Computed values

When C₁₀H₂₂MgN₄O₁₆P₄ (space group P1̄) is calculated with r2SCAN+rVV10, the n(N 2p) per atom summed over filled states is 3.4, the band center ε_2p − E_VBM of occupied N states is -6.18 eV, the n(H 1s) per atom summed over filled states is 0.5, the band center ε_1s − E_VBM of occupied H states is -6.79 eV, the n(C 2p) per atom summed over filled states is 2.8 and the band center ε_2p − E_VBM of occupied C states is -5.20 eV.
When CsHgUBr6 (space group P-31c) is calculated with r2SCAN+U, the ΔEf is -1.39 eV/atom.
We ran r²SCAN on MgPdPtZn (space group I4̄m2) and found that its plasma energy is 6.98 eV, its rms band velocity at the Fermi level is 11.8 ×10⁵ m/s, its ρ·λ is 12.2 ×10⁻¹⁶ Ω m², its minimum plasma energy ħω_p is 6.04 eV, its largest principal plasma frequency is 8.55 eV and its ρλ product along the best axis is 7.98 ×10⁻¹⁶ Ω m².
We ran r2SCAN+rVV10 on Sr₂LaGaO (space group P4/mmm) and found that its interband contribution to ε2 at 3 eV is 7.3 and its interband contribution to ε2 at 5 eV is 4.7.
We ran r²SCAN on Rh₄BiSb₁₂ (space group Im3̄) and found that its maximum antimony nuclear quadrupole resonance (NQR) frequency is 63.3 MHz.
We ran r²SCAN on Ti₅Nb₂Rh (space group Fmm2) and found that its net magnetic moment μ is 0.00 μ_B/atom.
When Ag₃OsBr₉ (space group Cc) is calculated with r2SCAN+rVV10, the average Bader volume of Ag is 20.0 Å3, the average Bader volume of Os is 15.0 Å3 and the average Bader volume of Br is 32.2 Å3.
When Ca₂ReN₃ (space group C2/c) is calculated with r²SCAN, the DOS at the Fermi level is 0.098 per eV per atom.